First-principles data

formula & symmetry & case & theory & remark & result \\
\hline
NiCuSb2 & P-3m1, no. 164 & (11-20) plane strained biaxially by +2%, remaining dimensions unchanged & HSE06 & - & D(E) averaged from about 0.2 eV below to about 0.2 eV above EF 0.285 states/eV per atom; average band velocity magnitude at EF 9.180 10⁵ m/s; total energy per atom referenced to zero strain 9.087 meV per atom; half-trace of the in-plane stress tensor (compression negative) 3.719 GPa \\
LaNi4Ag & F-43m, no. 216 & - & PBEsol+DMFT & - & largest local d moment surviving at long times in the paramagnet 0.196 μB; maximum equal-time d-shell moment 1.018 μB; quasiparticle mass enhancement factor m*/mb 1.817 \\
Li2VI3F & Immm & - & HSEsol & - & computed E_gap 2.27 eV \\
Na2ZrF6 & P-62m & - & TASK & doubtful & CBM effective mass 2.78 m0 \\
GdIr & P63/mmc & - & PBEsol+U & - & magnetic moment per atom 3.52 μB per atom \\
Cs2HgSnS4 & C2, no. 5 & - & PBEsol & - & CBM effective mass 0.37 m0 \\
FrRbAg2Te2 & P-3m1, no. 164 & - & HISS & - & computed E_gap 1.54 eV \\
ZrSi2CGe2 & Imm2, no. 44 & - & HSE06 & - & computed E_gap 0.00 eV \\